DFT results

At the HSE06 on r2SCAN geometries level, an O atom (bonded to 1 In and 2 Ga; 3.77 Å from the defect) at interstitial H (charge -1; as a hydroxyl; nearest metals Ga at 2.6 Å, Ga at 2.7 Å, Ga at 2.8 Å, Ga at 2.9 Å and Ga at 3.0 Å) in amorphous oxide of In and Ga in the atomic ratio 1:5 (remark: such values missed their lab check; a learned potential made the glass; metals trap two of the electrons, and in HSE06 such forms are almost never as stable as charge +1; includes a lasting rearrangement of the glass) shows a ¹⁷O C_Q of -5.00 MHz. According to DFT (r2SCAN), an O atom (bonded to 3 Ga; 1.86 Å from the defect) at interstitial H (charge -1; as a hydroxyl; nearest metals Ga at 2.5 Å, Ga at 2.5 Å, Ga at 2.7 Å, Ga at 2.9 Å and Ga at 3.1 Å) in amorphous-phase Ga2O3 (remark: such values missed their lab check; a learned potential made the glass; metals trap two of the electrons; the sign means little, as η is near 1) has a ¹⁷O C_Q of 2.31 MHz and an electric field gradient asymmetry parameter of 0.96. According to HSE06 on r2SCAN geometries, an O atom (bonded to 1 In, 1 Ga and 1 Zn; 3.34 Å from the defect) at an O vacancy with one H 2.5 Å away (charge -1; as H on metal; the missing O was bonded to 4 In; the metals nearest to the vacant site are In at 1.9 Å, In at 2.0 Å, In at 2.5 Å, In at 2.7 Å and Ga at 3.6 Å) in low-density amorphous InGaZnO4 (5.53 g/cm³) (remark: such values missed their lab check; a learned potential made the glass; metals trap two of the electrons, and in HSE06 such forms are almost never as stable as charge +1; includes a lasting rearrangement of the glass) has a ¹⁷O C_Q of 5.69 MHz. According to DFT (r2SCAN), an O atom (bonded to 3 In and 1 Zn at 1.99 to 2.31 Å) in amorphous oxide of In and Zn in the atomic ratio 2:1 (defect-free quenched configuration #8) (remark: such values missed their lab check; a learned potential made the glass; the sign means little, as η is near 1) has a ¹⁷O C_Q of 2.54 MHz and an electric field gradient asymmetry parameter of 0.97.